Calculated properties

DFT-PBEsol predicts that Nb substituting for In in orthorhombic InS (space group Pnnm) (1 in 16) has an a-axis lattice constant of 3.933 angstrom, a length of lattice vector b of 11.37 angstrom, a c of 3.927 angstrom, an avg. dopant–NN distance (4 neighbors) of 2.458 angstrom and a change in average atomic volume of -4.801 %.

HSE12s gives GaNi2Y2 (space group Immm, No. 71) a calculated bandgap of 0.00 eV.